alpha-sodium disilicate
functional: r2SCAN
energy offset between the first and second valence bands: 0.00 eV

orthorhombic Y3Al5 in Cmcm, no. 63
functional: r2SCAN
B_0: 71 GPa

monoclinic silicon disulfide in P2_1/c, no. 14
functional: r2SCAN+rVV10
minimum silicon–sulfur bond distance d_min: 2.13 Å

Ta2MoCo in P4/mmm
functional: r2SCAN
absorptive part of the interband relative permittivity at 3 eV: 21
absorptive part of the interband relative permittivity at 5 eV: 15